First-principles data

Formula  Symmetry  Case  Method  Remark  Square-wire resistivity at 295 K (5 nm wide) [μΩ cm]  Square-wire resistivity at 295 K (10 nm wide) [μΩ cm]  Square-wire resistivity at 295 K (20 nm wide) [μΩ cm]
orthorhombic B₄Nb₃  No. 71  (110)-oriented single crystal, current direction [11̄0], completely diffuse boundary scattering at the surfaces  r²SCAN + a Boltzmann size-effect model  not checked against measurements; its bulk resistivity comes from a calculation that missed its lab check  24.4  16.7  12.8